First-principles data

According to DFT (PBEsol), the (100) surface plane of ordered Ta0.75Nb0.25P [#44] (film thickness 8.2 Å) has a DOS near E_F (about ±0.2 eV) of 0.456 states/eV per atom.